Simulation summary

r²SCAN+rVV10 predicts that the reaction C3H9Si* + H2O → C3H10OSi + H* at a full inhibitor layer of (dimethylamino)trimethylsilane (bound by SiMe3(NMe2) + H* → SiC3H9* + C2H7N; 0.7 per nm²) on methylated amorphous SiO2 with 2.8 Si-CH3/nm² and 1.4 OH/nm² (model of SiOCH) (slab cell with a surface area of 1.45 nm²) (remark: one patch of a glass that a learned potential made; the slab may have a lower form) has a Si-O distance at the transition state (a bond that the reaction forms) of 1.88 Å, a H-O distance at the transition state (a bond that the reaction forms) of 1.60 Å, a O-H distance at the transition state (a bond that the reaction breaks) of 1.01 Å, a Si-O distance at the transition state (a bond that the reaction breaks) of 2.08 Å, a lower bound on the transition state's imaginary frequency of 228 cm-1 and a zero-point correction to the transition-state energy (relative to the separated reactants) of 0.10 eV.

r²SCAN+rVV10 predicts that the reaction SiMe3(NMe2) → SiMe3* + NMe2* (with further changes of bonds; SiMe3(NMe2) = (dimethylamino)trimethylsilane) on hydroxylated monoclinic HfO2(-111), with 2.3 terminal OH and 2.3 bridging OH per nm² (1.31 nm² cell) has a Si-O distance at the transition state (a bond that the reaction forms) of 2.01 Å, a N-Hf distance at the transition state (a bond that the reaction forms) of 2.51 Å, a Si-N distance at the transition state (a bond that the reaction breaks) of 2.03 Å and a lower bound on the transition state's imaginary frequency of 46 cm-1.

r²SCAN+rVV10 predicts that the etch step (*Si)3SiH + H2O(g) + NH3(g) → (*Si)3Si(OH) + H2(g) + NH3(g) (H2O replacing H, with NH3 as the proton's relay) on Si(111) with one H bonded to every outermost Si atom (A = 1.15 nm² per surface cell) (remark: the saddle covers only part of the step) has a Si-O distance at the transition state (a bond that the reaction forms) of 1.71 Å, a N-H distance at the transition state (a bond that the reaction forms) of 1.02 Å, a H-H distance at the transition state (a bond that the reaction forms) of 1.09 Å, a O-H distance at the transition state (a bond that the reaction breaks) of 2.30 Å, a N-H distance at the transition state (a bond that the reaction breaks) of 1.22 Å and a Si-H distance at the transition state (a bond that the reaction breaks) of 1.72 Å.

r²SCAN+rVV10 gives the etch step (*N)2Si(OH)2 + HCOOH(g) → (*N)Si(OCHO)(OH)2 + *NH (HCOOH breaking the Si-N back bond; once the site has reacted with 1 H2O; the site also has a dative bond to *NH2) on β-Si3N4(0001) with 6.0 NH2 and 6.0 NH per nm² (1.50 nm² cell) a Si-O distance at the transition state (a bond that the reaction forms) of 2.03 Å, a N-H distance at the transition state (a bond that the reaction forms) of 1.61 Å, a O-H distance at the transition state (a bond that the reaction breaks) of 1.18 Å, a Si-N distance at the transition state (a bond that the reaction breaks) of 3.02 Å and a lower bound on the transition state's imaginary frequency of 1128 cm-1.